Computed values

KLuO2 in R-3m; B3LYP (remark: without LO-TO splitting); highest optical phonon frequency at Γ: 494 1/cm